Relaxed structures from a DFT study of Re on Mo's site beside an adatom of H in free-standing monolayer 2H-MoSe2

They can include metastable forms and reference structures, such as a clean host or a free molecule. Learned potentials proposed many of the starting structures, and made any amorphous part.

A slab (HMo35ReSe72, charge -2), relaxed in rev-vdW-DF2:
109
Lattice="19.8217 0 0 -9.9108 17.1661 0 0 0 19" pbc="T T F"
Se -0.019 1.937 7.106
Se 3.307 1.909 7.125
Se -8.243 16.182 7.106
Se 8.306 16.239 7.081
Se 6.612 1.905 7.161
Se 9.918 1.907 7.183
Se 13.218 1.911 7.196
Se -1.67 4.755 7.171
Se 1.646 4.778 7.151
Se 4.956 4.773 7.161
Se 8.266 4.773 7.175
Se 11.572 4.774 7.188
Se 14.871 4.771 7.174
Se -3.306 7.627 7.186
Se -0.005 7.634 7.173
Se 3.307 7.639 7.177
Se 6.611 7.636 7.183
Se 9.92 7.634 7.188
Se 13.22 7.633 7.185
Se -4.959 10.49 7.186
Se -1.649 10.492 7.178
Se 1.659 10.502 7.188
Se 4.959 10.512 7.183
Se 8.264 10.491 7.196
Se 11.567 10.493 7.174
Se -6.628 13.342 7.171
Se -3.302 13.344 7.173
Se 0.014 13.352 7.188
Se 3.345 13.375 7.208
Se -4.95 16.202 7.151
Se -1.642 16.21 7.177
Se 1.672 16.205 7.183
Se 16.49 1.814 7.265
Se 6.655 13.389 7.259
Se 9.816 13.373 7.266
Se 5.012 16.235 7.26
Re 0.031 0.018 8.679
Mo 3.29 -0.001 8.796
Mo -1.644 2.848 8.836
Mo 1.644 2.849 8.796
Mo 4.949 2.858 8.82
Mo 8.252 2.862 8.843
Mo -0.007 5.716 8.834
Mo 3.297 5.715 8.832
Mo 6.605 5.715 8.843
Mo 1.649 8.581 8.847
Mo -8.266 14.319 8.836
Mo -4.964 14.302 8.834
Mo -1.655 14.303 8.847
Mo -3.313 17.164 8.832
Mo 13.18 0.024 8.875
Mo 11.562 2.869 8.859
Mo 14.83 2.906 8.875
Mo 9.915 5.724 8.854
Mo 13.232 5.73 8.86
Mo 16.516 5.716 8.856
Mo -4.952 8.585 8.858
Mo -1.653 8.587 8.851
Mo 4.953 8.596 8.852
Mo 8.266 8.578 8.859
Mo 11.578 8.594 8.86
Mo -3.3 11.441 8.851
Mo -0.002 11.443 8.855
Mo 3.31 11.45 8.868
Mo 6.611 11.403 8.875
Mo 9.931 11.39 8.875
Mo 13.208 11.445 8.856
Mo 1.66 14.308 8.868
Mo 4.969 14.313 8.909
Mo 0.01 17.157 8.852
Mo 8.218 14.546 8.965
Mo 6.796 17.01 8.965
Se -0.009 1.823 10.444
Se -8.337 16.247 10.444
Se 3.287 1.898 10.477
Se 6.591 1.904 10.502
Se 9.902 1.909 10.52
Se 13.204 1.92 10.544
Se 16.515 1.884 10.517
Se -1.644 4.746 10.512
Se 1.64 4.738 10.492
Se 4.945 4.756 10.502
Se 8.255 4.766 10.517
Se 11.565 4.776 10.528
Se -3.298 7.627 10.526
Se -0.001 7.618 10.514
Se 3.301 7.619 10.511
Se 6.604 7.621 10.52
Se 9.918 7.627 10.528
Se 13.222 7.634 10.533
Se -4.954 10.497 10.526
Se -1.653 10.49 10.526
Se 1.648 10.486 10.525
Se 4.948 10.487 10.547
Se 8.265 10.475 10.544
Se -6.623 13.369 10.512
Se -3.314 13.356 10.514
Se -0.006 13.351 10.525
Se 9.89 13.36 10.517
Se -4.987 16.218 10.492
Se -1.663 16.215 10.511
Se 1.645 16.208 10.547
Se 14.873 4.789 10.554
Se 11.583 10.486 10.554
Se 6.616 13.319 10.564
Se 3.309 13.354 10.557
Se 4.932 16.236 10.563
Se 8.184 16.169 11.011
H 7.094 15.54 11.919
